orthorhombic CdInBr$_{3}$ [Pnma, No. 62]; the Wannier-Mott model (on r2SCAN's masses and permittivity) (remark: by the Wannier-Mott model); calculated binding energy of the exciton that the optical gap counts 0.22 eV
rhombohedral CaIn$_{2}$Se$_{4}$ [R$\bar{3}$m, No. 166]; the Wannier-Mott model (on r2SCAN's masses and permittivity) (remark: by the Wannier-Mott model); calculated binding energy of the exciton that the optical gap counts 0.04 eV